DFT results

A surface Hf atom (bonded to 6 O, and to O of the adsorbate; 1.1 Å below the adsorbate-free surface's top heavy atom) beside intact adsorbed acetic acid on monoclinic HfO$_2$(001) hydroxylated to 7.6 bridged OH groups/nm² (surface concentration Γ = 0.95 nm⁻²) was studied in r²SCAN ΔSCF on r²SCAN+rVV10 geometries (remark: its lab check passed, but had no case like this; at best metastable, as a reacted form is lower; less sure for a transition metal in a compound), where its core-level Hf 4f7/2 binding-energy shift (relative to the substrate's own line) equals 0.07 eV, its initial-state part of the Hf 4f7/2 shift (relative to the substrate's own line) equals -0.13 eV and its final-state (screening) part of the Hf 4f7/2 shift (relative to the substrate's own line) equals 0.20 eV.